At the r2SCAN+rVV10 level, glassy Sn0.56Hf0.23Al0.21Ox (remark: a learned potential made the glass; this method failed its lab check; its conductivities tend to be low) shows a thermal conductivity at 100 K from Allen-Feldman theory of 0.402 W/m·K, a thermal conductivity at 150 K from Allen-Feldman theory of 0.551 W/m·K, a thermal conductivity at 200 K from Allen-Feldman theory of 0.662 W/m·K, a thermal conductivity at 250 K from Allen-Feldman theory of 0.742 W/m·K, a thermal conductivity at 400 K from Allen-Feldman theory of 0.873 W/m·K and a thermal conductivity at 500 K from Allen-Feldman theory of 0.914 W/m·K.

According to r2SCAN+rVV10, glassy In0.55Zn0.26W0.19Ox (remark: a learned potential made the glass; this method failed its lab check; its conductivities tend to be low) has a thermal conductivity at 600 K from Allen-Feldman theory of 0.778 W/m·K.

According to r2SCAN+rVV10, glassy Sb–Te (32 at.% Sb and 68 at.% Te) (remark: a learned potential made the glass; this method failed its lab check; its conductivities tend to be low) has a thermal conductivity at 600 K from Allen-Feldman theory of 0.174 W/m·K.

At the r2SCAN+rVV10 level, glassy Si0.64Ge0.31P0.05Ox (remark: a learned potential made the glass; the cells have voids; this method failed its lab check; its conductivities tend to be low) shows a thermal conductivity at 100 K from Allen-Feldman theory of 0.423 W/m·K, a thermal conductivity at 150 K from Allen-Feldman theory of 0.555 W/m·K, a thermal conductivity at 200 K from Allen-Feldman theory of 0.639 W/m·K, a thermal conductivity at 250 K from Allen-Feldman theory of 0.698 W/m·K, a thermal conductivity at 400 K from Allen-Feldman theory of 0.802 W/m·K and a thermal conductivity at 500 K from Allen-Feldman theory of 0.840 W/m·K.

At the r2SCAN+rVV10 level, glassy Hf0.38Zr0.29La0.21Mg0.12Ox (remark: a learned potential made the glass; this method failed its lab check; its conductivities tend to be low) shows a thermal conductivity at 100 K from Allen-Feldman theory of 0.406 W/m·K, a thermal conductivity at 150 K from Allen-Feldman theory of 0.567 W/m·K, a thermal conductivity at 200 K from Allen-Feldman theory of 0.684 W/m·K, a thermal conductivity at 250 K from Allen-Feldman theory of 0.766 W/m·K, a thermal conductivity at 400 K from Allen-Feldman theory of 0.892 W/m·K and a thermal conductivity at 500 K from Allen-Feldman theory of 0.930 W/m·K.

According to r2SCAN+rVV10, glassy P–Te–Se (14 at.% P, 39 at.% Te and 47 at.% Se) (remark: a learned potential made the glass; this method failed its lab check; its conductivities tend to be low) has a thermal conductivity at 100 K from Allen-Feldman theory of 0.125 W/m·K, a thermal conductivity at 150 K from Allen-Feldman theory of 0.129 W/m·K, a thermal conductivity at 200 K from Allen-Feldman theory of 0.131 W/m·K, a thermal conductivity at 250 K from Allen-Feldman theory of 0.132 W/m·K, a thermal conductivity at 400 K from Allen-Feldman theory of 0.133 W/m·K and a thermal conductivity at 500 K from Allen-Feldman theory of 0.133 W/m·K.

At the r2SCAN+rVV10 level, glassy Si0.44Ca0.4Al0.16Ox (remark: a learned potential made the glass; this method failed its lab check; its conductivities tend to be low) shows a thermal conductivity at 100 K from Allen-Feldman theory of 0.465 W/m·K, a thermal conductivity at 150 K from Allen-Feldman theory of 0.626 W/m·K, a thermal conductivity at 200 K from Allen-Feldman theory of 0.728 W/m·K, a thermal conductivity at 250 K from Allen-Feldman theory of 0.797 W/m·K, a thermal conductivity at 400 K from Allen-Feldman theory of 0.911 W/m·K and a thermal conductivity at 500 K from Allen-Feldman theory of 0.950 W/m·K.

According to r2SCAN+rVV10, glassy silicon-tellurium (50 at.% Si and 50 at.% Te) (remark: a learned potential made the glass; this method failed its lab check; its conductivities tend to be low) has a thermal conductivity at 600 K from Allen-Feldman theory of 0.149 W/m·K.

At the r2SCAN+rVV10 level, glassy Hf0.62Al0.38Ox (remark: a learned potential made the glass; this method failed its lab check; its conductivities tend to be low) shows a thermal conductivity at 100 K from Allen-Feldman theory of 0.385 W/m·K, a thermal conductivity at 150 K from Allen-Feldman theory of 0.557 W/m·K, a thermal conductivity at 200 K from Allen-Feldman theory of 0.694 W/m·K, a thermal conductivity at 250 K from Allen-Feldman theory of 0.799 W/m·K, a thermal conductivity at 400 K from Allen-Feldman theory of 0.975 W/m·K and a thermal conductivity at 500 K from Allen-Feldman theory of 1.03 W/m·K.

According to r2SCAN+rVV10, glassy Si-Al-O-N (cation ratio Si:Al = 66:34, N/(N+O) = 0.35) (remark: a learned potential made the glass; this method failed its lab check; its conductivities tend to be low) has a thermal conductivity at 600 K from Allen-Feldman theory of 1.44 W/m·K.

According to r2SCAN+rVV10, amorphous Hf18Ti7Te75 oxide (remark: a learned potential made the glass; this method failed its lab check; its conductivities tend to be low) has a thermal conductivity at 100 K from Allen-Feldman theory of 0.296 W/m·K, a thermal conductivity at 150 K from Allen-Feldman theory of 0.386 W/m·K, a thermal conductivity at 200 K from Allen-Feldman theory of 0.450 W/m·K, a thermal conductivity at 250 K from Allen-Feldman theory of 0.496 W/m·K, a thermal conductivity at 400 K from Allen-Feldman theory of 0.572 W/m·K and a thermal conductivity at 500 K from Allen-Feldman theory of 0.596 W/m·K.

According to r2SCAN+rVV10, glassy In0.56Sn0.2Mg0.19Si0.05Ox (remark: a learned potential made the glass; this method failed its lab check; its conductivities tend to be low) has a thermal conductivity at 100 K from Allen-Feldman theory of 0.414 W/m·K, a thermal conductivity at 150 K from Allen-Feldman theory of 0.555 W/m·K, a thermal conductivity at 200 K from Allen-Feldman theory of 0.655 W/m·K, a thermal conductivity at 250 K from Allen-Feldman theory of 0.724 W/m·K, a thermal conductivity at 400 K from Allen-Feldman theory of 0.829 W/m·K and a thermal conductivity at 500 K from Allen-Feldman theory of 0.859 W/m·K.

According to r2SCAN+rVV10, glassy As–Se–S (28 at.% As, 21 at.% Se and 51 at.% S) (remark: a learned potential made the glass; this method failed its lab check; its conductivities tend to be low) has a thermal conductivity at 100 K from Allen-Feldman theory of 0.132 W/m·K, a thermal conductivity at 150 K from Allen-Feldman theory of 0.141 W/m·K, a thermal conductivity at 200 K from Allen-Feldman theory of 0.145 W/m·K, a thermal conductivity at 250 K from Allen-Feldman theory of 0.147 W/m·K, a thermal conductivity at 400 K from Allen-Feldman theory of 0.150 W/m·K and a thermal conductivity at 500 K from Allen-Feldman theory of 0.151 W/m·K.

According to r2SCAN+rVV10, amorphous Hf76La16Si8 oxynitride with 44% N (remark: a learned potential made the glass; this method failed its lab check; its conductivities tend to be low) has a thermal conductivity at 600 K from Allen-Feldman theory of 0.847 W/m·K.

At the r2SCAN+rVV10 level, glassy Ti0.74Nb0.2Bi0.06Ox (remark: a learned potential made the glass; this method failed its lab check; its conductivities tend to be low) shows a thermal conductivity at 600 K from Allen-Feldman theory of 1.23 W/m·K.

At the r2SCAN+rVV10 level, amorphous Ge19As17Se64 (remark: a learned potential made the glass; this method failed its lab check; its conductivities tend to be low) shows a thermal conductivity at 100 K from Allen-Feldman theory of 0.121 W/m·K, a thermal conductivity at 150 K from Allen-Feldman theory of 0.130 W/m·K, a thermal conductivity at 200 K from Allen-Feldman theory of 0.134 W/m·K, a thermal conductivity at 250 K from Allen-Feldman theory of 0.136 W/m·K, a thermal conductivity at 400 K from Allen-Feldman theory of 0.138 W/m·K and a thermal conductivity at 500 K from Allen-Feldman theory of 0.139 W/m·K.

According to r2SCAN+rVV10, glassy Sn0.5Ge0.3W0.2Ox (remark: a learned potential made the glass; this method failed its lab check; its conductivities tend to be low) has a thermal conductivity at 600 K from Allen-Feldman theory of 0.626 W/m·K.

At the r2SCAN+rVV10 level, glassy Si-Zr-Mg-O-N (cation ratio Si:Zr:Mg = 57:22:21, N/(N+O) = 0.05) (remark: a learned potential made the glass; this method failed its lab check; its conductivities tend to be low) shows a thermal conductivity at 600 K from Allen-Feldman theory of 1.05 W/m·K.

At the r2SCAN+rVV10 level, glassy Si0.65Al0.21B0.14Ox (remark: a learned potential made the glass; the cells have voids; this method failed its lab check; its conductivities tend to be low) shows a thermal conductivity at 600 K from Allen-Feldman theory of 1.06 W/m·K.

At the r2SCAN+rVV10 level, amorphous La31Te69 oxide (remark: a learned potential made the glass; this method failed its lab check; its conductivities tend to be low) shows a thermal conductivity at 100 K from Allen-Feldman theory of 0.304 W/m·K, a thermal conductivity at 150 K from Allen-Feldman theory of 0.379 W/m·K, a thermal conductivity at 200 K from Allen-Feldman theory of 0.428 W/m·K, a thermal conductivity at 250 K from Allen-Feldman theory of 0.462 W/m·K, a thermal conductivity at 400 K from Allen-Feldman theory of 0.518 W/m·K and a thermal conductivity at 500 K from Allen-Feldman theory of 0.535 W/m·K.

At the r2SCAN+rVV10 level, glassy As–Te–Se–S (20 at.% As, 60 at.% Te, 7 at.% Se and 13 at.% S) (remark: a learned potential made the glass; this method failed its lab check; its conductivities tend to be low) shows a thermal conductivity at 100 K from Allen-Feldman theory of 0.129 W/m·K, a thermal conductivity at 150 K from Allen-Feldman theory of 0.133 W/m·K, a thermal conductivity at 200 K from Allen-Feldman theory of 0.135 W/m·K, a thermal conductivity at 250 K from Allen-Feldman theory of 0.136 W/m·K, a thermal conductivity at 400 K from Allen-Feldman theory of 0.137 W/m·K and a thermal conductivity at 500 K from Allen-Feldman theory of 0.137 W/m·K.

According to r2SCAN+rVV10, glassy Hf0.38Ba0.37Zr0.25Ox (remark: a learned potential made the glass; this method failed its lab check; its conductivities tend to be low) has a thermal conductivity at 600 K from Allen-Feldman theory of 0.681 W/m·K.

According to r2SCAN+rVV10, amorphous Ge5Te80Se15 (remark: a learned potential made the glass; this method failed its lab check; its conductivities tend to be low) has a thermal conductivity at 600 K from Allen-Feldman theory of 0.137 W/m·K.

At the r2SCAN+rVV10 level, glassy As–Sb–Te (13 at.% As, 32 at.% Sb and 55 at.% Te) (remark: a learned potential made the glass; this method failed its lab check; its conductivities tend to be low) shows a thermal conductivity at 600 K from Allen-Feldman theory of 0.162 W/m·K.

According to r2SCAN+rVV10, glassy Zr0.75Al0.15Ta0.1Ox (remark: a learned potential made the glass; this method failed its lab check; its conductivities tend to be low) has a thermal conductivity at 600 K from Allen-Feldman theory of 1.18 W/m·K.

At the r2SCAN+rVV10 level, glassy La0.4Ti0.32Ta0.28Ox (remark: a learned potential made the glass; this method failed its lab check; its conductivities tend to be low) shows a thermal conductivity at 100 K from Allen-Feldman theory of 0.374 W/m·K, a thermal conductivity at 150 K from Allen-Feldman theory of 0.507 W/m·K, a thermal conductivity at 200 K from Allen-Feldman theory of 0.605 W/m·K, a thermal conductivity at 250 K from Allen-Feldman theory of 0.675 W/m·K, a thermal conductivity at 400 K from Allen-Feldman theory of 0.789 W/m·K and a thermal conductivity at 500 K from Allen-Feldman theory of 0.825 W/m·K.

According to r2SCAN+rVV10, amorphous Lu2O3 (remark: a learned potential made the glass; this method failed its lab check; its conductivities tend to be low) has a thermal conductivity at 600 K from Allen-Feldman theory of 0.819 W/m·K.

According to r2SCAN+rVV10, glassy Ge–As–Te–S (28 at.% Ge, 27 at.% As, 26 at.% Te and 19 at.% S) (remark: a learned potential made the glass; this method failed its lab check; its conductivities tend to be low) has a thermal conductivity at 100 K from Allen-Feldman theory of 0.136 W/m·K, a thermal conductivity at 150 K from Allen-Feldman theory of 0.144 W/m·K, a thermal conductivity at 200 K from Allen-Feldman theory of 0.148 W/m·K, a thermal conductivity at 250 K from Allen-Feldman theory of 0.150 W/m·K, a thermal conductivity at 400 K from Allen-Feldman theory of 0.152 W/m·K and a thermal conductivity at 500 K from Allen-Feldman theory of 0.152 W/m·K.

According to r2SCAN+rVV10, glassy Si-Mg-O-N (cation ratio Si:Mg = 95:5, N/(N+O) = 0.13) (remark: a learned potential made the glass; the cells have voids; this method failed its lab check; its conductivities tend to be low) has a thermal conductivity at 600 K from Allen-Feldman theory of 1.20 W/m·K.

At the r2SCAN+rVV10 level, glassy germanium-antimony-selenium (22.2 at.% Ge, 22.2 at.% Sb and 55.6 at.% Se) (remark: a learned potential made the glass; this method failed its lab check; its conductivities tend to be low) shows a thermal conductivity at 600 K from Allen-Feldman theory of 0.166 W/m·K.

At the r2SCAN+rVV10 level, glassy Ge–Sb–Se (15 at.% Ge, 35 at.% Sb and 50 at.% Se) (remark: a learned potential made the glass; this method failed its lab check; its conductivities tend to be low) shows a thermal conductivity at 100 K from Allen-Feldman theory of 0.147 W/m·K, a thermal conductivity at 150 K from Allen-Feldman theory of 0.155 W/m·K, a thermal conductivity at 200 K from Allen-Feldman theory of 0.159 W/m·K, a thermal conductivity at 250 K from Allen-Feldman theory of 0.160 W/m·K, a thermal conductivity at 400 K from Allen-Feldman theory of 0.162 W/m·K and a thermal conductivity at 500 K from Allen-Feldman theory of 0.163 W/m·K.

At the r2SCAN+rVV10 level, glassy In-Zn-O (cation ratio In:Zn = 90:10) (remark: a learned potential made the glass; this method failed its lab check; its conductivities tend to be low) shows a thermal conductivity at 600 K from Allen-Feldman theory of 0.876 W/m·K.